NaBa2Sr2SiS4 [P-42m] | HSE06 | calculated smallest direct gap 1.14 eV | bandgap calculated with spin–orbit coupling (SOC) 0.80 eV
orthorhombic Ti17O32 [Imm2] | r2SCAN | shear modulus 63 GPa | Young's modulus 169 GPa
orthorhombic TiLiSiO4 [Pnma] | HSE06 | calculated Eg 2.99 eV
monoclinic SrAs2O4 [P21/c], (101) face | r2SCAN | γ_surf 0.13 J/m2
trigonal Ta9S16 [P-3m1] | r2SCAN+rVV10 | calculated Eg 0.00 eV
hexagonal IrAl3Sc2Ba6O15 [P-6m2], (10-13) face | r2SCAN (remark: may be polar) | γ_surf 1.34 J/m2
monoclinic Nb3BiNa11KO16 [Cm], (241) face | r2SCAN (remark: may be polar) | γ_surf 0.82 J/m2
Ni20Al3B6 [Fm-3m], (111) surface, no spin | r2SCAN | electron work function 4.79 eV